Cd5Se4Te (I-4), neutral Se vacancy, 30-atom cell, from the pure elements by DFT-HSE06 (remark: doubtful: it includes the strain energy of another functional's geometry) → ΔE_f 3.10 eV
UMoC2 (Pnma), (001) slab, 16.5 Å film by r2SCAN+SOC → electron work function 4.81 eV
AgTl3Te2 (P21/c), (100) surface, 9.9 Å film by DFT-PBEsol → E_vac − E_VBM 4.51 eV
ZnCdS2 (Pm) by DFT-HSE06 → calculated E_gap 2.60 eV
Fe4Pt3Pd2 (C2/m), (001) slab, 15.3 Å film by DFT-PBEsol → total magnetic moment per atom 1.55 μ_B/atom
In4Sn5 (I4/mmm), neutral tin vacancy defect (VSn) (next to 8 In and 4 Sn), 27-atom cell by r2SCAN+rVV10 → electronic density of states near the Fermi level (within about 0.4 eV) 0.457 states/eV per atom
Bi3S4 (R-3m), ultrathin sheet, 1 layer by HSEsol → calculated E_gap 0.00 eV
Li2Cu2TeO6 (C2/m), neutral xenon in an interstitial position (Xe_i), 33-atom cell, from the pure elements by DFT-r2SCAN → ΔE_f 6.78 eV
PuAs (Fm-3m) by DFT-r2SCAN (remark: doubtful: it includes the strain energy of another functional's geometry) → formation enthalpy -1.44 eV/atom
CaTaN2 (R-3m), (10-10) slab, 5.4 Å film by DFT (LDA) → electron work function 3.90 eV
NbWMoSe6 (Cm), selenium-site nitrogen (NSe) (site 3 of 6), 1 in 18 by HSE12s → electronic density of states near the Fermi level (within about 0.4 eV) 0.280 states/eV per atom
Sr2Ag4SnGe3 (P-4m2), neutral germanium vacancy defect (VGe) (5-fold site), 30-atom cell, from the pure elements by rev-vdW-DF2 (remark: doubtful: it includes the strain energy of another functional's geometry) → ΔE_f 0.88 eV
MnFe2Ni3 (Amm2), (010) surface, 3.4 Å film by PBEsol+DMFT → largest long-lived d-shell local moment in the paramagnetic state 3.951 Bohr magnetons, max. instantaneous d moment 4.028 Bohr magnetons
La2In (Pnma), (010) slab, 5.5 Å film by DFT-r2SCAN → mean nearest-neighbour (NN) spacing 3.360 Å, slab thickness between the outermost nuclei 3.404 Å, minimum interatomic distance 3.328 Å
BeAg2I4 (I-42m) by DFT-r2SCAN → directional harmonic mean hole mass ⟨1/m_h*⟩⁻¹ 0.645 m_e
ordered WGe0.75Si1.25 (Amm2) by DFT-r2SCAN → electronic density of states near the Fermi level (within about 0.4 eV) 0.144 states/eV per atom